First-principles data

Pd4Co4Si3Ge [I4mm] by r²SCAN -> elastic stiffness coefficient c<sub>33</sub> 317.1 GPa, elastic stiffness coefficient c<sub>44</sub> 61.05 GPa, Voigt-Reuss-Hill Poisson ratio ν<sub>VRH</sub> 0.350, polycrystalline longitudinal sound velocity 5.657 km s⁻¹, aggregate shear-wave velocity V<sub>S</sub> 2.720 km s⁻¹, Debye temperature (elastic) 389.7 K
Y<sub>3</sub>TiSn<sub>2</sub>N<sub>2</sub> [P3m1] by GGA-PBEsol -> elastic stiffness coefficient c<sub>33</sub> 214.1 GPa, elastic stiffness coefficient c<sub>44</sub> 69.13 GPa, Voigt-Reuss-Hill Poisson ratio ν<sub>VRH</sub> 0.251, polycrystalline longitudinal sound velocity 5.498 km s⁻¹, aggregate shear-wave velocity V<sub>S</sub> 3.171 km s⁻¹, Debye temperature (elastic) 396.5 K
KTlCl<sub>2</sub> [R-3m] by N12 -> elastic stiffness coefficient c<sub>33</sub> 25.40 GPa, elastic stiffness coefficient c<sub>44</sub> 11.15 GPa, Voigt-Reuss-Hill Poisson ratio ν<sub>VRH</sub> 0.310, polycrystalline longitudinal sound velocity 2.676 km s⁻¹, aggregate shear-wave velocity V<sub>S</sub> 1.404 km s⁻¹, Debye temperature (elastic) 146.7 K
LaAgAuGa<sub>2</sub> [P4/nmm] by rVV10 -> elastic stiffness coefficient c<sub>33</sub> 89.19 GPa, elastic stiffness coefficient c<sub>44</sub> 30.12 GPa, Voigt-Reuss-Hill Poisson ratio ν<sub>VRH</sub> 0.373, polycrystalline longitudinal sound velocity 3.435 km s⁻¹, aggregate shear-wave velocity V<sub>S</sub> 1.543 km s⁻¹, Debye temperature (elastic) 184.9 K
ScRuSn<sub>5</sub> [P4/mmm] by HSE -> elastic stiffness coefficient c<sub>33</sub> 118.3 GPa, elastic stiffness coefficient c<sub>44</sub> 23.61 GPa, Voigt-Reuss-Hill Poisson ratio ν<sub>VRH</sub> 0.360, polycrystalline longitudinal sound velocity 3.924 km s⁻¹, aggregate shear-wave velocity V<sub>S</sub> 1.833 km s⁻¹, Debye temperature (elastic) 217.3 K
Na<sub>2</sub>CdSTe [P3m1] by GGA-PBEsol -> elastic stiffness coefficient c<sub>33</sub> 33.99 GPa, elastic stiffness coefficient c<sub>44</sub> 14.31 GPa, Voigt-Reuss-Hill Poisson ratio ν<sub>VRH</sub> 0.287, polycrystalline longitudinal sound velocity 3.384 km s⁻¹, aggregate shear-wave velocity V<sub>S</sub> 1.851 km s⁻¹, Debye temperature (elastic) 207.9 K
NbAuIn [P6<sub>3</sub>/mmc], lattice parameters set to NbAuAl values by GGA-PBEsol -> elastic stiffness coefficient c<sub>33</sub> 344.8 GPa, elastic stiffness coefficient c<sub>44</sub> 92.03 GPa, Voigt-Reuss-Hill Poisson ratio ν<sub>VRH</sub> 0.337, polycrystalline longitudinal sound velocity 5.325 km s⁻¹, aggregate shear-wave velocity V<sub>S</sub> 2.639 km s⁻¹, Debye temperature (elastic) 347.0 K
ZrTi3Bi2P2 [P3m1] by DFT-LDA -> elastic stiffness coefficient c<sub>33</sub> 190.8 GPa, elastic stiffness coefficient c<sub>44</sub> 113.5 GPa, Voigt-Reuss-Hill Poisson ratio ν<sub>VRH</sub> 0.259, polycrystalline longitudinal sound velocity 5.194 km s⁻¹, aggregate shear-wave velocity V<sub>S</sub> 2.962 km s⁻¹, Debye temperature (elastic) 370.4 K